Computed values

| Compound | Symmetry | Method | Remark | Result |
|---|---|---|---|---|
| LaCu2In3 | #191 | HSEsol | without LO-TO splitting | top zone-centre optical mode 221 1/cm |
| Ba2PbF6 | #71 | WC | - | enthalpy of formation -3.49 eV atom⁻¹ |
| YHf2Al6 | #191 | HISS | - | density of states within about 0.2 eV of the Fermi energy 0.263 states/eV per atom |
| Zr2GeN | P63/mmc | DFT-PBEsol | without LO-TO splitting | top zone-centre optical mode 537 1/cm |